Ta$_{4}$N$_{5}$ in I4/m, structure optimized with r2SCAN / LAK / resistivity–mean free path product for transport along a, constant-λ approximation 39.4 ×10⁻¹⁶ Ω m² / resistivity–mean free path product for transport along c, constant-λ approximation 7.20 ×10⁻¹⁶ Ω m² / resistivity-mean free path product ρλ in the constant-λ approximation (from the orientationally averaged conductivity) 15.8 ×10⁻¹⁶ Ω m²
N vacancy in the near-interface region of SiO$_{2}$ on polar-face GaN, 3.9 Å into the GaN from interface 1, the Ga face, (0001), of GaN against SiO2, at a site bonded to 4 Ga, Fermi level at the VBM of GaN, against N2 molecules / HISS (remark: one site in one model; not converged with the cell's size; not checked against measurements) / E^f (q = +3) -0.74 eV
transition state for gas-phase oxidative addition of H$_{2}$ to IrCl(CO)$_{2}$ to give IrH$_{2}$Cl(CO)$_{2}$, singlet PES, step 2/2 / ωB97X-D3(BJ) / scissile H–H bond distance 1.19 Å / Mayer bond order of the breaking H–H bond 0.29 / Ir–H bond length (shorter bond formed by the reaction) 1.58 Å / Mayer bond order of the shorter Ir-H bond formed in the reaction 0.71 / Ir–H distance for the longer bond formed in the reaction 1.64 Å / Mayer bond order of the longer Ir-H bond formed in the reaction 0.63
amorphous phase of In-Ga-Zn-O with 2:1:2 cation stoichiometry, O atom (neighbours Zn at 2.01 Å (which has 4 O), Zn at 2.03 Å (4 O), In at 2.14 Å (5 O), In at 2.31 Å (4 O); 2.43 Å from the defect) at an O vacancy (charge 0; the missing O was bonded to 3 In and 1 Ga; nearest metals Ga at 1.6 Å, In at 1.9 Å, In at 2.4 Å, In at 2.4 Å and Ga at 3.5 Å), convolved with a 1 eV broadening function, energies calibrated on the observed peak of ZnO / LAK with a full core hole on r2SCAN geometries (remark: such values missed their lab check; a learned potential made the glass) / X-ray absorption onset E$_{onset}$ at the O K edge (0.25 Mb criterion) 531.29 eV / center of gravity of the O K-edge absorption from 528 to 548 eV 538.32 eV / photon energy of the 1st of 4 absorption maxima at the oxygen K edge 532.5 eV / O K-edge photoabsorption peak location (no. 2 of 4) 534.8 eV / O K-edge XANES peak position (peak 3 of 4) 536.9 eV / O K-edge XAS peak position (4th of 4 peaks) 540.7 eV
the aqueous conversion of [Ce(C2H4O2)(OH)(H2O)7]³⁺ (capped square antiprismatic, singlet, ligand bound by 1 carboxyl O, protonated at carboxyl O) to [Ce(C2H3O2)(H2O)8]³⁺ (capped square antiprismatic, singlet, ligand bound by 1 carboxyl O), balanced by liquid water; ligand, in any protonation state: acetate / r2SCAN-D4/SMD//B3LYP-D4 with no outer waters (remark: not checked against measurements) / standard Gibbs energy change (ΔG°, 25 °C) -8.4 kJ mol⁻¹
low-density amorphous form of SiO$_{2}$, one NH3 molecule, most favorable site in one cell, center to nearest glass atom 2.45 Å before insertion, shortest contact after insertion 2.00 Å for N–Si / rev-vdW-DF2 on r2SCAN+rVV10 geometries (remark: not checked against measurements; the glass is a bond-switching model) / incorporation energy E$_{inc}$ (free-gas reference, negative means bound) -1.00 eV
amorphous InGaZnO4 of low density (5.53 g/cm³), O atom (bonded to 2 In and 2 Zn at 1.98 to 2.19 Å), defect-free, quenched sample 1 / HSE06 on r2SCAN geometries (remark: such values missed their lab check; a learned potential made the glass) / C_Q (e²qQ/h) of ¹⁷O -4.26 MHz
bare molybdenum(110), HfCl4 adsorbed on a full inhibitor layer of butanethiol (bound by BuSH → C4H9S* + ½ H2; 5.9 per nm²), supercell area of 1.54 nm² / optB88-vdW//r2SCAN+rVV10 (remark: not checked against measurements) / energy change on adsorption of the intact molecule (negative if bound) -0.44 eV